DFT results

Compound; Space group; System; Functional; Remark; Result
Cd3HgZn4S8; R3m; -; DFT-r2SCAN; -; hole conductivity effective mass (directional harmonic mean) 0.530 mₑ
Fr2AsOF5; I4mm, no. 107; -; DFT-r2SCAN; doubtful; hole conductivity effective mass (directional harmonic mean) 2.818 mₑ
Ga3Al5Sb7As; R3m; -; BEEF-vdW; doubtful: the gap is so narrow that the bands may be inverted; hole conductivity effective mass (directional harmonic mean) 0.088 mₑ
KFeSe2; C2/c, no. 15; -1.5% biaxial strain in the (001) plane; DFT-PBEsol; doubtful: the gap is so narrow that the bands may be inverted; hole conductivity effective mass (directional harmonic mean) 0.925 mₑ
Al2SeS; Cm, no. 8; -; SCAN; -; hole conductivity effective mass (directional harmonic mean) 0.509 mₑ
SrSiTaVO8; P3, no. 143; -; DFT-PBEsol; doubtful; hole conductivity effective mass (directional harmonic mean) 2.025 mₑ
C24H16S2; P21/c, no. 14; at 1.5 GPa; rVV10; -; hole conductivity effective mass (directional harmonic mean) 1.909 mₑ
MgCdZn2O4; R3m, no. 160; +1% biaxial strain in the (11-20) plane; DFT (LDA); -; "hole conductivity effective mass (directional harmonic mean) 0.542 mₑ; total energy per atom referenced to zero strain 1.548 meV per atom; average in-plane normal stress (+ tensile, − compressive) 2.032 GPa"